Crystal  Symmetry  System  Theory  Result
B2 LuZn  Pm-3m  -2.4% biaxial strain in the (001) plane  PBEsol+D3(BJ)  DOS near E<sub>F</sub> (about ±0.2 eV) 0.883 states/eV per atom; average electron speed at the Fermi level 3.607 10⁵ m/s; strain energy E<sub>s</sub> 7.604 meV atom⁻¹; avg. in-plane stress (+ = tension) -2.560 GPa
trigonal Hf<sub>2</sub>CoCu<sub>3</sub>Al<sub>2</sub>  P3m1  ε_[11-20] = +1.6%, uniaxial  r²SCAN  calculated E<sub>g</sub> 0.00 eV
tetragonal Mo<sub>5</sub>WRu<sub>4</sub>  P4/mmm  -  r2SCAN+SOC  E<sub>f</sub> 0.25 eV per atom
tetragonal Hf<sub>3</sub>B<sub>2</sub>  P4/mbm  -  MS1  cell volume per atom 14.3 Å³ per atom
triclinic Cu<sub>2</sub>HgSnS<sub>2</sub>Se<sub>2</sub>  P1  under 2 GPa pressure  HSE  calculated E<sub>g</sub> 0.49 eV
orthorhombic Mg<sub>2</sub>TiO<sub>4</sub>  Imma  -2.4% equibiaxial strain in (010), other strain components zero  HSE  average nearest-neighbor distance ⟨d<sub>NN</sub>⟩ 1.876 Å; shortest Ti nearest-neighbour distance 1.786 Å; maximum first-shell Ti–neighbour separation r<sub>max</sub> 1.861 Å
monoclinic Al<sub>2</sub>Ga<sub>2</sub>S<sub>5</sub>Se  C2  -  SCAN  electron effective mass m* 0.45 m_0
KYIn2Cl6  R3  +3% shear strain between [1-100] and [0001]  DD-RSH-CAM  calculated E<sub>g</sub> 5.82 eV